DFT results

P-4m2 CdZnTe2(112) [zincblende (110)] on F-43m HfPdSn(110), fit 2 by r²SCAN+rVV10 → work of separation 1.86 J/m², shortest distance across 2.62 Å, interface dipole -0.335 eV